- interstitial H near the interface of amorphous La2O3 on amorphous HfO2, 1.2 Å into the amorphous La2O3 from interface 1, bonded to 1 O at charge +1, bonded to 3 La at charge -1, Fermi level at the VBM of amorphous La2O3, against H2 molecules: HISS (remark: one site in one model; includes a wider rearrangement of the stack; the H stays a proton, with its electrons on the stack's own atoms; not converged with the cell's size; not checked against measurements) ΔHf (q = 0) 0.89 eV
- hydrogen loss from adsorbed CH3CH2CH2CH3 (CH3CH2CH2CH3* → CH3CH2CH2CH2* + H*) on the Si/Ti-terminated C54-TiSi2(131) slab with bulk axes a < b < c: optB88-vdW//rev-vdW-DF2 (remark: not checked against measurements) ΔrE for separately adsorbed species 0.23 eV
- surface reaction HCHO_ads → CH2_ads + O_ads on Ru(0001) with 9.8 × 10¹⁴ cm⁻² of preadsorbed CO, cell cross-section 1.02 nm^2: harmonic transition-state theory on optB88-vdW//rev-vdW-DF2 (remark: the same calculation in rev-vdW-DF2 missed its lab check on clean surfaces' barriers) log10 kf(200 °C) in s⁻¹ 0.8, log10 kf(300 °C) in s⁻¹ 2.8, log10 kf(400 °C) in s⁻¹ 4.2, base-10 logarithm of the per-site reverse rate constant in s⁻¹ at 300 °C and unit coverages -2.6
- polar orthorhombic (Pca21) HfO2 with In on 6.25% of the cation sites and compensating vacancies on 1.56% of the O sites, clamped to the polar phase's (001) plane at 0% biaxial strain, in its own lowest orientation, one quasi-random Hf30In2O63 cell: HSE06 on r2SCAN+rVV10 geometries (remark: not checked against measurements) computed band-gap energy (counting any defect levels) 5.1 eV
- protonolysis reaction SiCl3OH(g) + H2O(g) → SiCl2(OH)2(g) + HCl(g): ωB97X-D3(BJ) Si-O bond length in the first product (bond formed by the reaction) 1.62 angstrom, Si-O Mayer BO (bond formed, product 1) 1.32, Si Hirshfeld charge (first product) 0.47 e, d(H–Cl) of the new bond in the second product 1.28 angstrom, Mayer bond order of the new H-Cl bond in the second product 0.99
- antipolar orthorhombic (Pbca) Hf0.5Zr0.5O2 with La on 12.5% of the cation sites and compensating vacancies on 3.12% of the O sites, clamped to the polar phase's (111) plane at 0% biaxial strain, in its own lowest orientation, one quasi-random Hf14Zr14La4O62 cell: r2SCAN+rVV10 effective number of nearest neighbors of La 7.0, mean bond length around La 2.425 angstrom, effective number of nearest neighbors of Hf 6.6, mean bond length around Hf 2.131 angstrom, effective number of nearest neighbors of Zr 6.5, mean bond length around Zr 2.142 angstrom
- adsorbed Mo monomer on compressively strained Pt(111) (1.5%, biaxial): transition-state theory on RPBE with r2SCAN+rVV10's prefactor (remark: not checked against measurements) Γ_hop per path in the easiest direction at 25 °C 2.3e+08 s⁻¹, Γ_hop per path in the easiest direction at 100 °C 1.9e+09 s⁻¹, Γ_hop per path in the easiest direction at 250 °C 2.1e+10 s⁻¹, Γ_hop per path in the easiest direction at 400 °C 8.2e+10 s⁻¹
- hexagonal La2O3 in P-3m1, defect pair of nitrogen replacing oxygen and nitrogen replacing oxygen, charge -1, spin 1/2, on the O site with 6 La at a mean 2.73 Å and the O site with 4 La at a mean 2.39 Å, about Cs symmetry, nucleus: La with 2 N at 2.34 to 2.78 Å and 5 O at 2.37 to 2.83 Å, 2.78 Å from the atom with the most spin, mean of 2 alike: DD-PBE0 on HSE06 geometries (remark: this charge is never the stable one; the isotropic part lacks core polarization) ¹³⁹La Fermi contact hyperfine coupling -4.50 MHz, anisotropic HF constant b of ¹³⁹La (defined by A∥ = a + 2b) 9.48 MHz
- GaAlSb2 in P-4m2, Sn on Ga's site, an ordered alloy, with the pure elements as reservoirs: r2SCAN+rVV10 with HSE06 band edges (remark: not checked against measurements) formation energy (EF = Eg/2) 0.67 eV, energetically most favorable charge state, Fermi level halfway between VBM and CBM 1 e
- polar orthorhombic (Pca21) Hf0.5Zr0.5O2 with Al on 3.12% of the cation sites and H on 1.56% of the anion sites, stress-free, one quasi-random Zr16Hf15AlO63H cell: r2SCAN+rVV10 cell volume divided by the number of cation sites 33.27 Å^3, mean polar displacement of the anions from their fluorite sites 0.277 angstrom
- Si4O5N2 layer on the (001) surface of silicon, N vacancy (charge +1; 0.4 Å into the amorphous Si4O5N2 from the interface; nearest its centre are O at 0.1 Å, Si at 1.6 Å and Si at 1.8 Å) in a stack: PBEsol on HSE06 geometries (remark: atoms' shifts narrowly missed their lab check; one small model of the interface; atoms move off their sites) initial-state O 1s BE with the defect minus that without it, for one atom 2.6 Å from the defect center 0.75 eV, initial-state O 1s BE with the defect minus that without it, for one atom 2.7 Å from the defect center 0.74 eV, initial-state N 1s BE with the defect minus that without it, for one atom 2.7 Å from the defect center 0.77 eV, initial-state Si 2p BE with the defect minus that without it, for one atom 3.0 Å from the defect center 0.57 eV, initial-state O 1s BE with the defect minus that without it, for one atom 3.2 Å from the defect center 0.42 eV, initial-state Si 2p BE with the defect minus that without it, for one atom 3.4 Å from the defect center 0.46 eV
- single Re adatom on clean GaN(10-10), no chemical reaction with the support: rev-vdW-DF2 (remark: the same calculation in r2SCAN+rVV10 missed its lab check; rests on an intact structure that is metastable against reacting with the surface) energy gain on adsorption of an isolated atom, E(slab) + E(free atom) − E(adatom/slab) 3.68 eV
- zinc-blende BP, palladium replacing boron: DD-RSH-CAM distance between Pd and its nearest neighbor P in the +1 charge state 2.17 angstrom, off-centre displacement of the Pd atom at charge +1 0.30 angstrom, distance between Pd and its nearest neighbor P in the -1 charge state 2.17 angstrom, off-centre displacement of the Pd atom at charge -1 0.17 angstrom
- zero-bias junction of FE HfO2(001) (Pca2_1) with Ti-terminated TiN(111) on both sides, 8 cation planes thick, rock-salt TiN strained to fit the film, abrupt single-domain model, polarization counted from cubic fluorite, with 1/2 F added for each outermost cation at its top interface, at the bottom electrode: PBEsol with a finer k-mesh on r2SCAN+rVV10 geometries (remark: the same calculation in r2SCAN+rVV10 missed its lab check; includes any change in the interface's bonding) electron barrier change ΔΦn upon polarization switching (away from the electrode minus toward it) -0.20 eV
- amorphous oxide of In and Ga in the atomic ratio 1:1, Ga atom (bonded to 4 O; 3.56 Å from the defect) at interstitial H (charge -1; as H on metal; nearest metals Ga at 1.5 Å, In at 2.3 Å, Ga at 3.2 Å, In at 3.3 Å and Ga at 3.3 Å): LAK on r2SCAN geometries (remark: such values missed their lab check; a learned potential made the glass; usually not the lowest form at this charge) ⁷¹Ga quadrupole coupling constant (C_Q) 34.5 MHz
- HfO2(-111) (monoclinic, hydroxylated, 2.3 terminal OH nm⁻² + 2.3 bridging OH nm⁻²), N atom (in C6H19N3OTa; bonded to 2 C and Ta, and to Hf of the surface) of the adsorbed product of the step O-Ta(NMe2)4* + H2O → O-Ta(NMe2)3(OH)* + HNMe2 (earlier: Ta(NMe2)5 binds at O-H and loses NMe2 as HNMe2), adsorption density 0.76 nm⁻²: r2SCAN on r2SCAN+rVV10 geometries (remark: the product may have lower forms) initial-state Bader charge of N (no core hole) -1.31 e, net Bader charge of the core-ionized nitrogen atom, core-hole charge included -1.22 e, adsorbate Bader electron gain in the core-hole state (overstates charge transfer) 0.22
- β-Si3N4(0001) with 6.0 NH2 and 6.0 NH per nm², band of the C-H stretch of CH3 bonded to N (mixed with the antisymmetric C-H stretch of CH3 bonded to N; the higher in wavenumber of 2 such; 2 modes per cell) at the reacting site before the step N-Hf(NH2)(NMe2)2* + NH3 → N-Hf(NH2)2(NMe2)* + HNMe2 (earlier: Hf(NMe2)4 binds at N-H and loses NMe2 as HNMe2, then NH3 replaces the grafted group's NMe2 with NH2, releasing HNMe2), 1.5 nm² cell: r2SCAN+rVV10 (remark: not checked against measurements) surface-normal component of the infrared intensity per cell 15 km/mol
- hydroxyl-covered β-Ga2O3(010) slab with 5.8 terminal and 5.8 bridging OH per nm² of surface, surface Ga atom (bonded to 4 O, and to 2 O of the adsorbate; 1.9 Å below the adsorbate-free surface's top heavy atom) beside the adsorbed product of the step OH* + CF3COOH → O2CCF3* + H2O, adsorption density 0.73 nm⁻²: r2SCAN ΔSCF on r2SCAN+rVV10 geometries (remark: its lab check passed, but had no case like this; its calibration, in a metal, may not carry over; the product may have lower forms) Ga 2p3/2 core-level binding energy (CLBE, from the surface's pre-adsorption vacuum level, aligned to one measured peak) 1122.74 eV
- bixbyite In2O3, defect pair of gallium replacing indium and silicon replacing indium, C1-symmetric defect with net charge +1: r2SCAN ⟨d(Si–O)⟩ over 4 O neighbors of the defect Si 1.690 angstrom, total spin moment m_spin 0 μ_B
- gaseous Ni(OH)(Me-amd), name: (N,N'-dimethylacetamidinato)(hydroxo)nickel: G0W0@ωB97X-D3(BJ)//ωB97X-D3(BJ) (remark: not checked against measurements) vertical ionization energy from occupied level 19 (counted from the HOMO, degenerate levels as one) 14.2 eV, vertical ionization energy from occupied level 20 (counted from the HOMO, degenerate levels as one) 14.2 eV, vertical ionization energy from occupied level 21 (counted from the HOMO, degenerate levels as one) 14.5 eV, vertical ionization energy from occupied level 22 (counted from the HOMO, degenerate levels as one) 14.5 eV, vertical ionization energy from occupied level 23 (counted from the HOMO, degenerate levels as one) 14.8 eV, vertical ionization energy from occupied level 24 (counted from the HOMO, degenerate levels as one) 14.9 eV
- protonolysis reaction SiH2INH2(g) + NH3(g) → SiH2(NH2)2(g) + HI(g): transition-state theory with Eckart tunneling on PW6B95-D3(BJ)//ωB97X-D3(BJ) (remark: the same calculation in ωB97M-V missed its lab check on rates; a lower saddle may exist) base-10 logarithm of the limiting high-pressure rate constant k∞ in cm³ molecule⁻¹ s⁻¹ at 100 °C -19.3, base-10 logarithm of the limiting high-pressure rate constant k∞ in cm³ molecule⁻¹ s⁻¹ at 200 °C -18.1, base-10 logarithm of the limiting high-pressure rate constant k∞ in cm³ molecule⁻¹ s⁻¹ at 300 °C -17.3, base-10 logarithm of the limiting high-pressure rate constant k∞ in cm³ molecule⁻¹ s⁻¹ at 400 °C -16.8
- Al(C2H5)F(ads) → AlF(ads) + C2H5(ads) on NiAl(100) with Al termination: harmonic transition-state theory on RPBE//rev-vdW-DF2 log10 kf(200 °C) in s⁻¹ 6.1, log10 kf(300 °C) in s⁻¹ 7.2, log10 kf(400 °C) in s⁻¹ 8.0, base-10 logarithm of the per-site reverse rate constant in s⁻¹ at 300 °C and unit coverages 3.7
- reaction Pt(CH2CHCH2)2* → Pt(CH2CHCH2)* + CH2CHCH2* on Si-terminated PtSi(011) (axes b < a < c) precovered with 5.7 I per nm², cell cross-section 1.58 nm^2: r2SCAN+rVV10//rev-vdW-DF2 (remark: the same calculation in rev-vdW-DF2 missed its lab check on clean surfaces' barriers; the layer rearranges into a higher form than its reference, and a lower one may exist) TS energy vs. gas-phase reactant -0.55 eV, ETS(covered) − ETS(clean), both relative to the gas phase 3.33 eV
- amorphous oxide of In and Zn in the atomic ratio 2:1, O atom (bonded to 4 In; 3.57 Å from the defect) at interstitial H (charge -1; as a hydroxyl; nearest metals Zn at 2.2 Å, In at 2.3 Å, In at 2.4 Å, In at 2.6 Å and Zn at 2.7 Å): HSE06 on r2SCAN geometries (remark: such values missed their lab check; a learned potential made the glass; it may ionize in a larger cell; metals trap two of the electrons, and in HSE06 such forms are almost never as stable as charge +1; includes a lasting rearrangement of the glass) oxygen-17 quadrupolar coupling C_Q -1.44 MHz